orthorhombic CuHgInTe₃ (#17), temperature: 300; r²SCAN; 4-phonon to total scattering rate ratio τ_4ph⁻¹/τ_tot⁻¹ for heat-carrying modes at 300 K (r2SCAN): 33 %; Λ_50 at 300 K (phonon BTE, r2SCAN): 12.7 nm